Calculated properties

A surface Rh atom (bonded to 9 Rh, and to C and Ru of the adsorbate; 0.3 Å above the adsorbate-free surface's top heavy atom) beside intact adsorbed RuCp2 on clean Rh(111) surface (areal coverage of 1.01 per square nanometer) was studied in PBEsol ΔSCF on r2SCAN+rVV10 geometries (remark: its lab check passed, but had no case like this; partly dissociated, with a bond stretched by over 18%; at best metastable, as a reacted form is lower), where its Rh 3d5/2 BE (vs. EF, one-point calibration to experiment) equals 306.97 eV and its Rh 3d5/2 CLS relative to the substrate component equals -0.25 eV.
Within DFT (LDA), perovskite BaTiO₃ with 1 Mg substituting for Ti and 1 O vacancy per 8 formula units (lowest-energy ordering found, stress-free Cm structure, pseudocubic setting with a ≤ b ≤ c, clamped single-domain response at 0 K) (remark: the same calculation in r2SCAN+rVV10 missed its lab check; seems to include a switch that may be irreversible; the cell is polar, so this may be a frozen ferroelectric's response) is found to have a b-axis relative permittivity between −1 and +1 MV/cm of 156, a ΔPb at 1 MV/cm (stiffer polarity) of 7.83 μC cm⁻², a stored energy density ∫E dP from 0 to 1 MV/cm along b, on the stiffer side of the P–E curve of 3.19 J/cm³, a field-induced polarization at 1 MV/cm along b in the softer sense of 19.67 μC cm⁻² and a dielectric energy density at 1 MV/cm applied in the more easily polarised sense of the b axis of 3.04 J/cm³.
Cl on O's site next to F on O's site in monoclinic ZrO2 [P21/c] (charge -1, spin 1/2, on the O site with 3 Zr at a mean 2.09 Å and the O site with 3 Zr at a mean 2.09 Å, about C1 symmetry, nucleus: Zr with 7 O at 2.06 to 2.26 Å, 3.19 Å from the atom with the most spin) was studied in DD-PBE0 on HSE06 geometries (remark: hardly checked against measurements for such a metal; this charge is never the stable one; much of the isotropic part may be the PAW potential's error; the isotropic part is numerically unsure by about 3 MHz; the orbital term is left out, and may be large; the isotropic part lacks core polarization), where its isotropic ⁹¹Zr HFCC equals 25.7 MHz.
Randomly placed Hf atoms on Al sites in Al [Fm-3m] (12.0 per 100 lattice sites, atoms at rest, averaged over directions) was studied in LDA + Kubo-Greenwood on PBEsol geometries, where its residual electrical resistivity equals 60.5 uOhm cm and its residual resistivity per unit defect concentration equals 5.0 μΩ cm per % of sites.
adsorbed CCO → adsorbed C2 + adsorbed O on η2-CuAl(001) with Al/Cu termination, lattice axes labelled so that b < c < a was studied in optB88-vdW//rev-vdW-DF2 (remark: not checked against measurements), where its reaction energy at infinite separation of the adsorbed species equals -0.48 eV.
Interstitial Fe in Si2CN4 [Aea2] was studied in DFT (r2SCAN), where its nearest-neighbour distance dNN of Fe (neighbour: N), charge +2 equals 2.12 Å, its nearest-neighbour distance dNN of Fe (neighbour: N), charge +1 equals 2.03 Å, its nearest-neighbour distance dNN of Fe (neighbour: N), charge 0 equals 1.90 Å, its nearest-neighbour distance dNN of Fe (neighbour: C), charge -1 equals 1.99 Å, its nearest-neighbour distance dNN of Fe (neighbour: C), charge -2 equals 1.89 Å and its nearest-neighbour distance dNN of Fe (neighbour: C), charge -3 equals 1.83 Å.
The band of the antisymmetric N-C stretch of CH3 bonded to N (the higher in wavenumber of 2 such; one mode per cell) at the reacting site after the step SiMe2(NMe2)2 → SiMe2(NMe2)* + NMe2* on clean α-Al₂O₃(0001) surface (cell area 1.4 nm²) was studied in rev-vdW-DF2 (remark: other bonds also changed, which the equation doesn't show; the product may have lower forms), where its mean bond length ⟨r⟩ of the stretching bonds equals 1.447 Å.
Within DFT (r2SCAN), an O atom (bonded to 3 In and 1 Ga at 1.85 to 2.40 Å) in amorphous In-Ga-O with In:Ga = 2:1 (sample 6, generated by quenching, no defect introduced) (remark: such values missed their lab check; a learned potential made the glass) is found to have an electric quadrupole coupling constant C_Q of the O-17 nucleus of 2.21 MHz and a quadrupolar asymmetry of 0.33.
thermal ALD of TiSi on Si-terminated TiSi(210) (axes b < c < a) from TiCpCl3, then SiH4, then H2 (doses: 10 Pa for 2 s then 100 Pa for 10 s then 100 Pa for 10 s, with 5 s purges) was studied in a mean-field microkinetic model on RPBE//rev-vdW-DF2 (worse than guessing on published processes) (remark: this model missed its lab check; the model has no sink for the precursor's carbon, so any that stays limits growth; some by-products' volatility is assumed; no growth of TiSi, with solid SiC favoured; that may be false, as this functional puts deposition too far uphill), where its net Si atom uptake per ALD cycle at 200 °C equals 0.00 atoms/nm², its net Ti atom uptake per ALD cycle at 200 °C equals 0.00 atoms/nm², its net Si atom uptake per ALD cycle at 300 °C equals 0.014 atoms/nm² and its net Ti atom uptake per ALD cycle at 300 °C equals 0.0070 atoms/nm².
Within r2SCAN+rVV10, a 2-atom Pd nanocluster on a single-layer 1T-HfS₂ nanosheet (minimum-energy surface-parallel geometry) is found to have a minimum intra-cluster Pd-Pd bond length of 2.75 Å, a shortest distance to a surface S atom of 2.32 Å, a cluster charge by Bader (QTAIM) partitioning of 0.05 e, a net spin magnetisation of the cluster by Hirshfeld partitioning of 0.0 Bohr magnetons and a cluster–support adhesion energy, E_adh (gas-phase cluster fixed in the adsorbed geometry as reference, positive for binding) of 5.49 eV.
wurtzite ZnO co-doped with Na (16.7% of cation sites) and Y (16.7% of cation sites) (unstressed single-domain crystal, disorder represented by a single Zn₃₂Na₈Y₈O₄₈ quasirandom cell) was studied in hybrid DFT (HSE06) (remark: not checked against measurements), where its stiffness tensor element c11 equals 144 GPa, its stiffness tensor element c12 equals 93 GPa, its stiffness tensor element c13 equals 75 GPa, its stiffness tensor element c33 equals 107 GPa and its stiffness tensor element c44 equals 38 GPa.
Within G0W0@ωB97X-D3(BJ)//ωB97X-D3(BJ), gaseous ZnMeEt (name: ethyl(methyl)zinc) (remark: not checked against measurements) is found to have a binding energy of occupied level 8, counted from the highest, with levels of like energy grouped of 16.4 eV, a binding energy of occupied level 9, counted from the highest, with levels of like energy grouped of 16.6 eV, a binding energy of occupied level 10, counted from the highest, with levels of like energy grouped of 19.9 eV, a binding energy of occupied level 11, counted from the highest, with levels of like energy grouped of 21.7 eV and a binding energy of occupied level 12, counted from the highest, with levels of like energy grouped of 23.7 eV.
Within RPBE//r2SCAN+rVV10, the etch step (*N)(*O)2Si(NH2) + HCl(g) → (*N)(*O)2SiCl + NH3(g) (HCl replacing NH2) on a-Si₂N₂O slab carrying 1.7 NH₂, 3.4 OH and 3.4 NH per nm² of surface (at the Si atom initially bonded to two O (1.63, 1.64 Å) and two N (1.71, 1.72 Å), 1.71 Å bond cleaved, 1.18 nm² surface cell) (remark: not checked against measurements; its edge-sharing tetrahedra may be unusually reactive; one patch of a glass that a learned potential made; one site of one small amorphous model; the surface is metastable, as it has a lower form) is found to have an energy of the separated products relative to the separated reactants of -0.43 eV, an energy of the adsorbed products relative to the separated reactants of -0.61 eV and a desorption energy of the gas-phase product of 0.18 eV.
atomic Ti adsorbed on Al-terminated γ-TiAl(110) precovered with 17.5 Al per nm² (surface cell area 1.37 nm²) was studied in RPBE//rev-vdW-DF2 (remark: the same calculation in rev-vdW-DF2 missed its lab check on clean surfaces), where its formation energy with respect to Ti(s) equals 0.78 eV and its ΔE_ads relative to the clean surface (positive = weaker adsorption) equals 0.32 eV.
The band of the rock of CH3 bonded to C (mixed with the rock of CH3 bonded to N; rock of CH2 bonded to C and N; the highest in wavenumber of 3 such; one mode per cell) at the reacting site after the step N-H* + Hf(NEtMe)4 → N-Hf(NEtMe)3* + HNEtMe on (101)-oriented alpha-cristobalite SiO₂ with 4.9 surface NH₂ sites per nm² (cell area 1.6 nm²) was studied in r2SCAN+rVV10 (remark: not checked against measurements; one of several forms of this termination; the product may have lower forms), where its out-of-plane IR intensity per cell equals 12 km/mol.
Within DFT-PBEsol, a 2-atom W cluster adsorbed on H-passivated Si(100)-2×1, one H bonded to every dimer atom (lowest-energy configuration found, surface reaction allowed) (remark: the same calculation in r2SCAN+rVV10 missed its lab check; an atom lies within the surface; includes the cost of raising sunken adatoms to the surface; it reacts with the surface, and a lower structure may well be missing) is found to have an energy gain per atom on clustering of isolated adatoms (positive if clustering is favourable) of 0.26 eV.
Si–Si oxidation by HO₂⁻(aq) in silicon modeled as the SiH₂(SiH₃)-SiH₃ cluster (no further explicit waters, etchant at 1 mol/L, an alternative to the lowest path found, multistep oxidation) was studied in PBE0-D3(BJ)/SMD//B3LYP-D4 (remark: this method missed its lab check; rough, as a constrained structure stands in for a saddle; with so few waters the barrier may be far off), where its overall free-energy barrier ΔG‡ (25 °C, largest climb from the reactants or any earlier minimum) equals 31.1 kJ mol⁻¹.
Within HISS, an As vacancy near the heterointerface of Al₀.₂₅Ga₀.₇₅As grown pseudomorphically on GaAs(001) (9.2 Å into the GaAs from interface 1, at a site bonded to 4 Ga, Fermi level at the VBM of GaAs, against grey As) (remark: one site in one model; not checked against measurements) is found to have a formation energy for a defect charge of +3 of 2.99 eV, a formation energy for a defect charge of +2 of 3.27 eV, a formation energy for a defect charge of +1 of 3.34 eV, a formation energy for a defect charge of 0 of 4.35 eV and a formation energy for a defect charge of -1 of 5.26 eV.
I on the S site in Ge₄S₃Se [P1̄] (chemically ordered alloy, 2i site, 3 Ge neighbors, mean bond length 2.43 Å) was studied in hybrid DFT (HSE06) (remark: a less sure level; may be too deep; this method missed its lab check), where its (+1/0) level relative to the valence band maximum equals 1.44 eV and its (+1/0) level's depth below the conduction band minimum equals 0.20 eV.
A Zn atom (with a share of the trapped electrons; neighbours O at 1.97, 2.00 and 2.03 Å; nearest metal Ga at 2.37 Å; 2.61 Å from the defect) at interstitial H (charge -1; as a hydroxyl; nearest metals Zn at 2.4 Å, Zn at 2.5 Å, Zn at 2.6 Å, Zn at 2.6 Å and Ga at 3.2 Å) in amorphous Ga-Zn-O with Ga:Zn = 1:2 was studied in r2SCAN ΔSCF (remark: not checked against measurements; a learned potential made the glass; metals trap two of the electrons, and in HSE06 such forms are almost never as stable as charge +1; includes a lasting rearrangement of the glass; without the cell's charged background, about 0.2 eV higher per unit of positive charge), where its Zn 2p core-level binding energy shift relative to the Zn average in the defect-free film equals -0.38 eV.
the gas-phase ligand exchange Si(OCH3)4 + GeH4 → SiH(OCH3)3 + GeH3OCH3 was studied in r2SCAN-D4//ωB97X-D3(BJ) (remark: not checked against measurements), where its ΔH_rxn at 298 K equals 102.8 kJ mol⁻¹.
A Ga atom (bonded to 5 O; to 4 O without the defect; 3.89 Å from the defect) at an O vacancy holding two H (charge +2; as one H on metal and a hydroxyl; the missing O was bonded to 2 Ga and 1 Zn; nearest metals Ga at 1.9 Å, Ga at 1.9 Å, Ga at 3.5 Å, Zn at 3.8 Å and Ga at 3.8 Å) in amorphous Ga-Zn-O with Ga:Zn = 1:1 was studied in LAK on r2SCAN geometries (remark: such values missed their lab check; a learned potential made the glass; includes a lasting rearrangement of the glass), where its C_Q(⁷¹Ga) equals 25.8 MHz.
An In atom (with a share of the trapped electrons; neighbours O at 2.11, 2.19, 2.20 and 2.22 Å; nearest metal In at 2.96 Å; 1.9 Å from the defect) at an O vacancy (charge 0; the missing O was bonded to 4 In; nearest metals In at 1.8 Å, In at 1.9 Å, In at 1.9 Å, In at 3.6 Å and In at 3.7 Å) in amorphous In-Ga-Zn-O (In:Ga:Zn = 5:1:3) was studied in LAK on r2SCAN geometries (remark: such values missed their lab check, which had only other elements; a learned potential made the glass), where its ¹¹⁵In nuclear quadrupole coupling constant (C_Q) equals 237 MHz and its quadrupolar asymmetry equals 0.76.
Within hybrid DFT (HSE06), Os on the Ti site in rutile titanium(IV) oxide [P4₂/mnm] (net magnetization 2 μB (q = 0), 1 μB (q = -1)) (remark: depends on the cell's size) is found to have a mass-weighted displacement ΔQ between charge states 0 and -1 of 2.55 amu^½ Å and a largest atomic displacement between the 0 and -1 charge states of 0.12 Å.
gaseous MoMe(CO) (name: carbonyl(methyl)molybdenum) was studied in binary-encounter-Bethe (BEB) theory on G0W0 levels//ωB97X-D3(BJ) (remark: not checked against measurements), where its electron-impact TICS at 50 eV equals 12.7 Å², its electron-impact TICS at 70 eV equals 13.2 Å², its electron-impact TICS at 100 eV equals 12.7 Å², its electron-impact TICS at 200 eV equals 10.1 Å², its electron-impact TICS at 500 eV equals 5.93 Å² and its electron-impact TICS at 1000 eV equals 3.60 Å².
Ag on the Si site in beta-trisilicon tetranitride [P6₃/m] (charge +1, spin 2, about Cs symmetry, nucleus: Si with 4 N at 1.69 to 1.74 Å, 3.6 Å from the atom with the most spin, mean of 2 alike) was studied in PBEsol on HSE06 geometries (remark: the ground state is unsure), where its net spin within the atom's Voronoi cell equals 0.012 electrons.
The reaction Zn-O + CH3OH → Zn-OCH3 + H-O of one molecule with one Zn-O bond in amorphous InGaZnO4 (at one 1.99 Å bond picked for a low product, with the attacked Zn bonded to 5 O, and the leaving O to 1 Ga, 2 Zn and 1 In at angles of 88°, 104° and 137° to the bond) was studied in PBE0-D3(BJ) on r2SCAN+rVV10 geometries (remark: the same calculation in r2SCAN+rVV10 missed its lab check on reaction energies; a learned potential made the glass; other bonds change too; the search is unsure in glasses with a metal; the molecule splits at another bond first; the attacked bond doesn't fully break), where its ΔrE relative to the infinitely separated molecule and glass, negative if exoergic equals 0.31 eV.
The etch step (*Si)2SiCl2 + HCl(g) → (*Si)SiCl3 + *SiH (HCl breaking the Si-Si back bond; once the site has reacted with 1 HCl) on Cl-covered Si₀.₅Ge₀.₅(100) surface (2×1, 1 Cl on each dimer atom) (scission of the 2.38 Å bond at the Si center initially coordinated by Cl (2.06 Å), Cl (2.07 Å), Si (2.36 Å) and Si (2.38 Å), 1.22 nm² cell) was studied in r2SCAN+rVV10 (remark: includes the strain of a crowded layer; one random arrangement of the alloy), where its ZPE correction to E_ads (before reaction) equals 0.01 eV.
Within r2SCAN ΔSCF on r2SCAN+rVV10 geometries, an O atom (in C9H21O3Ti; bonded to C and Ti; accepting an H bond from O; one of 2 alike) of the adsorbed product of the step O-H* + Ti(OiPr)4 → O-Ti(OiPr)3* + iPrOH on amorphous HfO₂ surface with OH at an areal density of 6.7 nm⁻² (areal coverage of 0.84 per square nanometer) (remark: its lab check passed, but had no case like this; one small patch, and a learned potential made the glass; the product may have lower forms) is found to have an EB(O 1s) (adsorbate-free surface E_vac = 0, calibrated to one experimental line) of 535.32 eV, an O 1s CLS relative to the substrate component of 0.98 eV, an initial-state part of BE(O 1s) − BE(substrate O 1s) of 0.47 eV and a final-state contribution to the O 1s core-level shift relative to the substrate peak of 0.51 eV.
Within ωB97M-V//r2SCAN+rVV10, the reaction GaI2* + F* + SiI4(g) → GaI3* + SiFI3(g) at the added Ga atom (originally bonded to 6 F) on GaF₃(011̄2) with a single extra GaF₃ formula unit (2.01 nm² surface cell) (remark: not checked against measurements; a state may be metastable) is found to have a reaction energy for uptake of the ligand of -0.53 eV.
Within detailed balance with unit sticking on RPBE//rev-vdW-DF2, CH₂CO adsorbed on the Al/Ru termination of RuAl(110) (remark: the same calculation in rev-vdW-DF2 missed its lab check on binding energies; some starts fell apart, so it may be short-lived) is found to have a base-10 logarithm of the desorption rate constant in s⁻¹ at 200 °C of 6.0, a base-10 logarithm of the desorption rate constant in s⁻¹ at 300 °C of 8.0 and a base-10 logarithm of the desorption rate constant in s⁻¹ at 400 °C of 9.4.
An O atom (bonded to 2 Ga and 1 Zn; 3.75 Å from the defect) at an O vacancy holding two H (charge 0; as two H on metals; the missing O was bonded to 1 In, 1 Ga and 2 Zn; nearest metals Zn at 1.9 Å, Zn at 2.0 Å, In at 2.2 Å, Ga at 2.3 Å and Ga at 3.6 Å) in amorphous In-Ga-Zn-O (In:Ga:Zn = 1:4:1) was studied in HSE06 on r2SCAN geometries (remark: such values missed their lab check; a learned potential made the glass; includes a lasting rearrangement of the glass), where its electric quadrupole coupling constant C_Q of the O-17 nucleus equals 4.94 MHz.